ScSbSe2Te, S substituting for Te (next to 3 Sb) in a sheet, 1 in 6 by hybrid DFT (HSE06) (remark: doubtful) -> E_vac − E_VBM 5.2 eV
LaZn2GaGe in Imm2, orthorhombic, (100) face, 8.5 Å film by SG4 (remark: doubtful) -> density of electronic states g(E) within roughly 0.2 eV on either side of the Fermi level 0.465 states/eV per atom
MgYRh in P-62m, hexagonal, (10-10) face, 6.3 Å film by hybrid DFT (HSE06) -> electron work function 3.2 eV
AgHg2AlTe4 in I-42m, In substituting for Hg, 6.25% In by DFT (r2SCAN) -> cell length a 6.481 Å, cell length c 12.65 Å, average distance from the dopant site to its 4 nearest neighbors 2.861 Å, ΔV_atom/V_atom 0.565 %
MnRh2Ga in Fm-3m, cubic, point defect Ni_Mn, 12.5% Ni by DFT (r2SCAN) -> density of electronic states g(E) within roughly 0.4 eV on either side of the Fermi level 0.530 states/eV per atom, spin polarization around the Fermi energy 53.33 %, M_tot per cell 33.12 μ_B, highest spin moment of any atom 3.870 μ_B
Lu2GeSiO7 in Cm, monoclinic, point defect Ga_Si, 1 in 4 by r²SCAN+rVV10 -> calculated widest DOS gap near the Fermi level E_F 4.170 eV, calculated HOMO-LUMO energy gap ΔE_HL 0.440 eV
Ti3VWC5 in R3m, rhombohedral, point defect v_Ti[0] (site 3 of 3), 40-atom cell, from the pure elements by DFT (r2SCAN) -> defect formation enthalpy ΔH_f 7.8 eV
TiWB2 in Pmc21, orthorhombic, (010) face, 9.0 Å film by DFT (r2SCAN) -> nearest-neighbor distance averaged over all atoms 2.042 Å, film thickness (nucleus to nucleus) 7.632 Å, closest atom–atom distance 1.760 Å
Sn3Ge4 in P-1, triclinic, point defect Sn_i[0], 28-atom cell, Ge-rich by DFT (r2SCAN) -> defect formation enthalpy ΔH_f 2.8 eV
RaBe2P2 in I4/mmm, (100) surface, 5.6 Å film by BEEF-vdW -> EA 3.9 eV
PtSnTa2Se8 in P3m1, neutral Ta vacancy (site 2 of 2), 36-atom cell by r²SCAN+D3(BJ) -> average outward displacement of the defect's nearest neighbors -0.041 Å, maximum host-atom displacement Δr_max 0.286 Å
ScMnPt2 in P4/mmm, tetragonal, point defect V_Mn[0], 32-atom cell by r²SCAN+rVV10 -> density of electronic states g(E) within roughly 0.4 eV on either side of the Fermi level 0.322 states/eV per atom, spin polarization around the Fermi energy -52.97 %, M_tot per cell 28.34 μ_B, highest spin moment of any atom 4.141 μ_B
NbRuCu in I4mm, (110) surface, 6.8 Å film by HISS -> density of electronic states g(E) within roughly 0.2 eV on either side of the Fermi level 0.490 states/eV per atom
Mg6Ga2N in Fm-3m, cubic, (111) face, 14.9 Å film by rev-vdW-DF2 (remark: doubtful: it includes the strain energy of another functional's geometry) -> surface energy σ 0.7 J/m2
TaNbCoSi2 in Imm2, orthorhombic by DFT (r2SCAN) -> transverse sound velocity v_t of the polycrystalline aggregate 3.925 km s⁻¹, elastic-constant Debye temperature T_D 538.9 K
ordered ZnS0.8Te0.2 in I-4, tetragonal by HISS -> conduction-band effective mass 0.19 m_0
GdTlS2 in R-3m, rhombohedral, point defect V_S[0], 28-atom cell, from the pure elements by MACE-MPA-0 (machine-learned potential) -> defect formation enthalpy ΔH_f 3.5 eV
UCuGe in P-6m2 by DFT (r2SCAN) -> net magnetization 1.0 Bohr magnetons per atom
Sn2Te5 in C2/m, monoclinic, (100) face, 11.7 Å film by DFT (PBEsol) -> E_vac − E_VBM 4.4 eV
Sr6MgAg in I4/mmm, tetragonal, (100) face, 14.3 Å film by hybrid DFT (HSE06) -> calculated band gap E_g 0.0 eV
Ti2V3Si4 in P21/c, monoclinic, (010) face, 9.6 Å film by DFT (PBEsol) -> calculated band gap E_g 0.0 eV
CaTa2O6 in C2/m, neutral Ca vacancy, 36-atom cell by DFT (r2SCAN) -> M_tot per cell 2 μ_B, highest spin moment of any atom 0.568 μ_B
delta-FeAl3Si2 in Pbcn, orthorhombic, point defect Zn_Fe, 1 in 4 by r²SCAN+rVV10 -> substitution energy E_sub 2.9 eV
Ti4TaW13 in P3m1, trigonal, close pair by vdW-DF-cx -> density of electronic states g(E) within roughly 0.4 eV on either side of the Fermi level 0.789 states/eV per atom